Calculations on Ti(NMe2)4 adsorbed on W(110), with half a layer of O in threefold hollows (2×1) (coverage 0.88 per nm², intact) with rev-vdW-DF2 (remark: at best metastable, as a reacted form is lower in r2SCAN+rVV10) yield a shortest Ti(adsorbate)-O(surface) bond length of 2.08 Å.